Computed values

compound, space group, case, theory, remark, result, observed
In3NAsSb, P3m1, at 1 GPa, SevenNet-l3i5 (machine-learned potential), -, volume 26.0 Å³/atom, -
NbSiO4, I41md, on the lattice of SiGeO4, AM05, "doubtful: a missing or small moment may come from starting with too little spin, or none", density of states within about 0.4 eV of the Fermi level 0.328 states/eV per atom, -
TiMo, Cmmm, -, DFT-LDA, -, longest distance from Ti to its first shell of neighbours 3.116 Å, -
NiFe, Pm-3m, -, GGA-PBE, -, density of states within about 0.2 eV of the Fermi level 1.596 states/eV per atom; mean Fermi velocity 2.449 10⁵ m/s; spin polarisation near the Fermi level -80.95 %; largest spin moment on one atom 2.836 μB, "Fe0.5Ni0.5 (alloy, Fm-3m): ordered moment 2.6 μB (for Fe, neutron diffraction and magnetometry)"